Calculations on CsLiTeBrCl5 [P1] with DFT (r2SCAN) (remark: doubtful) yield a directionally averaged hole effective mass (harmonic mean) of 8.496 m_0.
With hybrid DFT (HSE06), we obtain for trigonal Cd₃Hg₃S₂Se₄ [P3m1] a computed band gap of 0.47 eV.
Calculations on GeSnO3 [R-3c] with DFT (LDA) yield a directionally averaged hole effective mass (harmonic mean) of 1.261 m_0.
Calculations on rhombohedral magnesium metasilicate [R32] with DFT (r2SCAN) yield a lattice constant a of 4.840 Å, a unit cell dimension c of 12.77 Å, a calculated density of 3.859 g/cm3 and a mean NN distance of 1.836 Å. Experiment gives MgSiO3 (enstatite, Pbca) a density of 3190 kg/m³.
Calculations on tetragonal ordered Mg₀.₅Cd₀.₅SnP₂ [I4̄] with PET-OMAD-S (machine-learned potential) yield a V/N of 24.9 Å³ per atom.
Calculations on cubic krypton [Pm3̄n] with CHGNet 0.3.0+D3(BJ) (machine-learned potential) yield a V/N of 53.6 Å³ per atom.
With DFT (r2SCAN), we obtain for WMoRh2 [Pmmm] a lattice constant a of 2.733 Å, a lattice constant b of 3.899 Å, a unit cell dimension c of 5.465 Å, a calculated density of 13.85 g/cm3 and a mean NN distance of 2.732 Å.
With DFT-PBEsol, we obtain for trigonal ordered Mg₀.₂₅Cd₀.₇₅S [P3m1] (uniaxial strain ε = +3% along [0001]) a computed smallest valence-to-conduction band gap at the same k-point of 1.317 eV.